DFT results

At the r2SCAN+rVV10 level, ThHTeBr (R3m, no. 160) shows a mean electron mass of 1.60 electron masses.
At the r2SCAN+rVV10 level, C$_9$H$_{13}$ClO$_4$ (P2$_1$, no. 4) shows a mean electron mass of 5.40 electron masses.
At the r2SCAN level, SrPO$_3$F (P2$_1$/c, no. 14) shows a mean electron mass of 0.49 electron masses.
According to r2SCAN+rVV10, CrUSe4 (P2/m) has a mean electron mass of 5.40 electron masses.
According to r2SCAN+rVV10, CuTiPS$_5$ (P$\bar{1}$, no. 2) has a mean electron mass of 1.60 electron masses.
According to r2SCAN, SrSmAlO4 (I4mm) has a mean electron mass of 0.56 electron masses.
At the r2SCAN level, BaCrThN$_4$ (P2$_1$/m, no. 11) shows a mean electron mass of 1.80 electron masses.
According to r2SCAN, Li$_2$CuRuF$_8$ (Cmmm, no. 65) has a mean electron mass of 26.00 electron masses.
At the r2SCAN level, RbKZnSn (P2$_1$/m, no. 11) shows a mean electron mass of 0.86 electron masses.
According to r2SCAN+U, KSrTiF$_6$ (Imma, no. 74) has a mean electron mass of 13.00 electron masses.
At the r2SCAN+U level, Li2FeSnO4 (C2/c) shows a mean electron mass of 0.46 electron masses.
According to r2SCAN, Cs3NiH5 (P4/mbm) has a mean electron mass of 0.87 electron masses.
At the r2SCAN level, CsKSeO$_3$ (P$\bar{3}$m1, no. 164) shows a mean electron mass of 1.80 electron masses.
According to r2SCAN+rVV10, CdTc$_2$O$_8$ (P$\bar{3}$m1, no. 164) has a mean electron mass of 5.30 electron masses.
According to r2SCAN, Cd$_2$ZrSnO$_6$ (R3, no. 146) has a mean electron mass of 0.33 electron masses.
According to r2SCAN+rVV10, MgCr2Te4 (Fd-3m) has a mean electron mass of 0.61 electron masses.
At the r2SCAN level, Y2Si9B36C (Cm) shows a mean electron mass of 0.58 electron masses.
At the r2SCAN level, Sm3NiAlS7 (P63) shows a mean electron mass of 5.40 electron masses.
According to r2SCAN+rVV10, K2PaSe3 (C2/m) has a mean electron mass of 14.00 electron masses.
According to r2SCAN+rVV10, CsKPbCl$_4$ (I4mm, no. 107) has a mean electron mass of 0.47 electron masses.
According to r2SCAN, MoO3 (P63) has a mean electron mass of 1.20 electron masses.
According to r2SCAN+U, LaFeF$_6$ (Fm$\bar{3}$m, no. 225) has a mean electron mass of 31.00 electron masses.
At the r2SCAN+rVV10 level, InGa$_4$Te$_7$ (Pmn2$_1$, no. 31) shows a mean electron mass of 2.20 electron masses.
According to r2SCAN+rVV10, K$_2$Tb$_2$ZrSe$_6$ (C2/m, no. 12) has a mean electron mass of 0.70 electron masses.